crystal & space group & case & theory & remark & result \\
\hline
monoclinic HfO2 & P21/c & Hg on Hf's site, net spin 0 μB at charge +2 and 1 μB at charge +1 & DD-r²SCAN & the host also self-traps holes; such values missed their lab check & photon energy of vertical emission on hole capture at charge +1, if radiative 0.15 eV; E_abs for hole photoemission to the valence band from q = +2 (vertical) 2.49 eV \\
Si & - & Pt–Na defect pair (Pt_Si–Na_i), net spin 1 μB at charge 0 and 0 μB at charge -1 & HSE06 & the spin is unsure; such energies were too low in their lab check & vertical emission energy for recombination of a conduction band electron with the defect in charge state 0 0.12 eV; vertical photoionization energy for electron emission from charge state -1 0.40 eV; photon energy of vertical emission on hole capture at charge -1, if radiative 0.74 eV; E_abs for hole photoemission to the valence band from q = 0 (vertical) 1.02 eV \\
beta-N4Si3 & - & Ir interstitial defect (Ir_i), net spin 0 μB at charge +3 and 1 μB at charge +2 & HISS & such values missed their lab check & vertical emission energy for recombination of a conduction band electron with the defect in charge state +3 4.52 eV; E_abs for hole photoemission to the valence band from q = +3 (vertical) 2.11 eV \\
sapphire (Al2O3) & - & P at the O position (P_O), net spin 1 μB at charge +2 and 0 μB at charge +1, in a metastable form at charge +1 & HSE06 & one charge is never the lowest (negative U); such energies were too low in their lab check & vertical emission energy for recombination of a conduction band electron with the defect in charge state +2 3.78 eV; vertical photoionization energy for electron emission from charge state +1 6.73 eV; photon energy of vertical emission on hole capture at charge +1, if radiative 1.38 eV; E_abs for hole photoemission to the valence band from q = +2 (vertical) 4.34 eV \\
α-quartz O2Si & P3221 & Hf–vacancy defect pair (Hf_Si–V_O), net spin 0 μB at charge +2 and 1 μB at charge +1, in a metastable form at charge +1 & HISS & it has rearranged away from the named sites; one charge is never the lowest (negative U); an unsure charge correction; such values missed their lab check & vertical emission energy for recombination of a conduction band electron with the defect in charge state +2 1.32 eV; vertical photoionization energy for electron emission from charge state +1 5.10 eV; photon energy of vertical emission on hole capture at charge +1, if radiative 3.87 eV; E_abs for hole photoemission to the valence band from q = +2 (vertical) 7.66 eV \\
zinc blende GeSi & F-43m & C interstitial defect (C_i), an ordered alloy, net spin 0 μB at charge 0 and 1 μB at charge -1 & DD-r²SCAN & such values missed their lab check & vertical emission energy for recombination of a conduction band electron with the defect in charge state 0 0.25 eV; vertical photoionization energy for electron emission from charge state -1 0.47 eV; photon energy of vertical emission on hole capture at charge -1, if radiative 0.63 eV; E_abs for hole photoemission to the valence band from q = 0 (vertical) 0.85 eV \\
wurtzite GaN & P63mc & Cu on Ga's site, net spin 3 μB at charge +1 and 2 μB at charge 0 & DD-r²SCAN & such values missed their lab check & vertical emission energy for recombination of a conduction band electron with the defect in charge state +1 2.80 eV; vertical photoionization energy for electron emission from charge state 0 3.52 eV; photon energy of vertical emission on hole capture at charge 0, if radiative 0.17 eV; E_abs for hole photoemission to the valence band from q = +1 (vertical) 0.89 eV \\
beta-Ga2O3 & - & Te at the O position (Te_O), on the O site with 3 Ga neighbours at a mean 1.91 Å, net spin 1 μB at charge +1 and 0 μB at charge 0 & DD-r²SCAN & one charge is never the lowest (negative U); such values missed their lab check & vertical emission energy for recombination of a conduction band electron with the defect in charge state +1 1.67 eV; vertical photoionization energy for electron emission from charge state 0 3.79 eV \\
aluminum nitride AlN & - & C interstitial defect (C_i), net spin 1 μB at charge +1 and 2 μB at charge 0 & HISS & the spin is unsure; such values missed their lab check & vertical emission energy for recombination of a conduction band electron with the defect in charge state +1 2.27 eV; vertical photoionization energy for electron emission from charge state 0 4.54 eV; photon energy of vertical emission on hole capture at charge 0, if radiative 2.07 eV; E_abs for hole photoemission to the valence band from q = +1 (vertical) 4.35 eV \\
hafnium zirconium oxide HfZrO4 & Pc & Ga at the Hf position (Ga_Hf), net spin 1 μB at charge -2 and 0 μB at charge -3 & HSE06 & one charge is never the lowest (negative U); the same atoms are lower as another defect; the host also self-traps holes; such energies were too low in their lab check & photon energy of vertical emission on hole capture at charge -3, if radiative 3.78 eV \\
4H-CSi & - & Re at the Si position (Re_Si), on the hexagonal site of Si, net spin 1 μB at charge 0 and 0 μB at charge -1 & DD-r²SCAN & such values missed their lab check & vertical emission energy for recombination of a conduction band electron with the defect in charge state 0 0.45 eV; vertical photoionization energy for electron emission from charge state -1 0.92 eV; photon energy of vertical emission on hole capture at charge -1, if radiative 2.58 eV; E_abs for hole photoemission to the valence band from q = 0 (vertical) 3.05 eV \\
indium gallium zinc oxide InGaZnO4 & P2/m & antisite Zn on the In sublattice (Zn_In), with its cations ordered, on the In site with 6 O neighbours at a mean 2.19 Å, net spin 2 μB at charge +1 and 1 μB at charge 0 & DD-r²SCAN & such values missed their lab check & vertical emission energy for recombination of a conduction band electron with the defect in charge state +1 1.96 eV; E_abs for hole photoemission to the valence band from q = +1 (vertical) 2.13 eV \\
monoclinic O2Zr & - & S at the O position (S_O), on the O site with 3 Zr neighbours at a mean 2.09 Å, net spin 1 μB at charge +5 and 0 μB at charge +4, in a metastable form at charge +4 & DD-r²SCAN & it has rearranged away from the named sites; one charge is never the lowest (negative U); an unsure charge correction; such values missed their lab check & vertical emission energy for recombination of a conduction band electron with the defect in charge state +5 3.85 eV \\